1. orthorhombic hafnium dioxide (space group Pca21, No. 29), Hf-site Ti complexed with Hf-site Al, most stable geometry for each charge state: HSE06 (remark: the pair may not be bound; the supercell may bias an open shell's anisotropy; not checked against measurements) lowest principal value of the elastic dipole (positive if it expands the crystal) (charge -3, Fermi level at the valence band top) -0.8 eV, middle principal value of the elastic dipole (positive if it expands the crystal) (charge -3, Fermi level at the valence band top) 3.4 eV, highest principal value of the elastic dipole (positive if it expands the crystal) (charge -3, Fermi level at the valence band top) 12.3 eV
2. low-cristobalite SiO2(101) carrying 4.9 single (Q³) SiOH groups per 100 Å², reaction O-H* + O-Mg(C5H5)* → (O)2Mg* + CpH (later ligand exchange; following O-H* + MgCp2 → O-Mg(C5H5)* + CpH; the grafted Mg is bonded to one O and one OH of the surface), computational cell spanning 1.63 nm^2: rev-vdW-DF2//r²SCAN+rVV10 (remark: r2SCAN+rVV10 missed its lab check on barriers; a lower path may exist; may be largely strain) activation barrier 0.23 eV, reverse barrier (from the adsorbed products) 0.41 eV, overall barrier (largest rise from any state to a later one, desorption included) 0.85 eV